Mg6Ga2N(1 1 1) surface (Fm-3m), film 14.9 angstroms in thickness
functional: r²SCAN+D3(BJ)+SOC
average DOS within approximately ±0.2 eV of the Fermi level: 0.429 states/eV per atom

ScHfP2(1 1 0) surface (I41/amd), film 5.5 angstroms in thickness
functional: GGA-PBEsol
average DOS within approximately ±0.2 eV of the Fermi level: 0.444 states/eV per atom

In4GaTe4Se (Imm2)
functional: HSE
average DOS within approximately ±0.2 eV of the Fermi level: 0.416 states/eV per atom

SrLaAu3(0 0 1) surface (Cmcm), film 6.9 angstroms in thickness
functional: r²SCAN
average DOS within approximately ±0.2 eV of the Fermi level: 0.732 states/eV per atom

Sc3BC3(1 1 0) surface (P4/mmm), film 7.0 angstroms in thickness
functional: DFT-LDA
average DOS within approximately ±0.2 eV of the Fermi level: 0.207 states/eV per atom

Nb2WMo(1 1 0) surface (F-43m), film 4.5 angstroms in thickness
functional: MGGAC
remark: doubtful
average DOS within approximately ±0.2 eV of the Fermi level: 0.858 states/eV per atom

TaNb4Mo5(1 1 0) surface (P4/mmm), film 9.0 angstroms in thickness
functional: BEEF-vdW
remark: doubtful
average DOS within approximately ±0.2 eV of the Fermi level: 0.931 states/eV per atom

RuN2 (Pnnm), (001) surface, 6.7 Å film
functional: HSE
average DOS within approximately ±0.2 eV of the Fermi level: 0.207 states/eV per atom

MgHfZn(1 0 0) surface (P4/nmm), film 6.4 angstroms in thickness
functional: rev-vdW-DF2
average DOS within approximately ±0.2 eV of the Fermi level: 0.766 states/eV per atom

RuRh2Pt6 (C2/m), (100) surface, 8.2 Å film
functional: DFT-LDA
average DOS within approximately ±0.2 eV of the Fermi level: 1.925 states/eV per atom

FeCo3Ni8(10-10) surface (P-31m), film 11.0 angstroms in thickness
functional: r²SCAN
average DOS within approximately ±0.2 eV of the Fermi level: 0.985 states/eV per atom
spin polarization around the Fermi energy: -65.10 %
maximum local spin moment: 3.055 μB

LaFeSi2(0 0 1) surface (Cmcm), film 4.0 angstroms in thickness
functional: GGA-PBEsol
average DOS within approximately ±0.2 eV of the Fermi level: 0.799 states/eV per atom
spin polarization around the Fermi energy: -7.28 %
maximum local spin moment: 1.612 μB